Computed values

crystal & space group & method & result \\
\hline
intermetallic LaAgCu4 & F-43m & HSE06 & density of states within about 0.2 eV of the Fermi level 0.402 states/eV per atom \\
Cd2Zn2S3Se & R3m & r²SCAN+D4 & volume 23.0 Å³/atom \\